| compound | space group | system | method | remark | result |
|---|---|---|---|---|---|
| monoclinic Al2Se3S2 | Cm | - | DFT (PBEsol) | - | theoretical energy band gap 1.8 eV |
| monoclinic Mg4AuCu2Al intermetallic | C2/m | applied [100]–[010] shear of +1.5% | HSE06 hybrid DFT | doubtful | strain energy per atom 0.466 meV per atom; shear stress component 0.558 GPa |
| tetragonal Zr2Ir3CuSi4 (zirconium iridium copper silicide) | P-4m2 | biaxially strained by +2% in the (001) plane | optPBE-vdW | - | atomic volume 16 A^3/atom |
| monoclinic Sc2V2O7 (scandium vanadium oxide) | C2/m | antiferromagnetic order between adjacent (110) planes | r2SCAN meta-GGA | - | ρ 3.598 g/cc; average nearest-neighbor distance ⟨dNN⟩ 1.856 Å |
| trigonal MoMnGaC (molybdenum manganese gallium carbide) | P-3m1 | - | HISS | - | net magnetization 0.8 μB/atom |
| rhombohedral copper indium selenide | R-3m | biaxially strained by -1.5% in the (0001) plane | MACE-MPA-0 (machine-learned potential) | - | strain energy per atom 3.453 meV per atom; average in-plane normal stress (+ tensile, − compressive) -1.802 GPa |
| monoclinic Rb3KCd2Pb2 intermetallic | Pm | - | PET-OMAD-S (machine-learned potential) | - | atomic volume 41 A^3/atom |
| Zr4Pt7Ge6 | Im-3m | - | DFT (PBEsol) | - | N(E) within ~0.4 eV of EF 0.727 states/eV per atom |
| monoclinic NbWMoS6 (niobium tungsten molybdenum sulfide) | Cm | using the NbWMoSe6 cell parameters | optB88-vdW | - | N(E) within ~0.2 eV of EF 0.260 states/eV per atom |
| rhombohedral LiSc2BiO6 (lithium scandium bismuth oxide) | R3 | R3 ordering, 25% unlike pairs | HSE06 hybrid DFT | - | unit-cell parameter a 5.343 Å; c-axis length 14.37 Å; ρ 5.634 g/cc; average nearest-neighbor distance ⟨dNN⟩ 2.047 Å |
| hexagonal SrPt2Zn3 intermetallic | P6/mmm | - | PET-OMat-S (machine-learned potential) | - | atomic volume 19 A^3/atom |
| NiSn8 | P-62m | - | DFT (PBEsol) | - | lowest ω_opt(Γ) (< 0 if imaginary) 38.64 1/cm |
| monoclinic VNb2Ta3As3P3 | C2 | +1.5% axial strain in the [001] direction | PET-OMat-S (machine-learned potential) | - | strain energy per atom 3.370 meV per atom; longitudinal stress in uniaxial tension (+) or compression (−) 4.109 GPa |
| Ba2MnTeO6 | P4/mmm | P4/mmm order with 33% unlike pairs | HSE06 hybrid DFT | doubtful: it includes the strain energy of another functional's geometry | energy difference ΔE with respect to the Fm-3m ordered configuration 148.7 meV per atom |
| K2CdGe | Cmcm | at 1 GPa | AM05 | doubtful: the gap is so narrow that the bands may be crossed or inverted | theoretical energy band gap 0.1 eV |
| MgZrFeGe2 | C2/m | - | MACE-MPA-0 (machine-learned potential) | - | arithmetic mean of the Voigt and Reuss shear moduli 44.97 GPa; VRH-averaged elastic modulus E 118.4 GPa; Poisson's ratio (Hill) 0.316; isotropic aggregate VP 5.184 km/s; polycrystalline transverse sound velocity 2.688 km/s; Debye temperature (elastic) 349.1 K |